Q: What does r²SCAN+rVV10 give for the reaction O-H* + SiH2I2 → O-SiHI2* + H2 (first ligand exchange) on α-cristobalite SiO2(101) surface with 4.9 single silanol groups/nm² (1.63 nm² supercell)?
A: The d_Si–O (newly formed bond, final state) is 1.61 Å.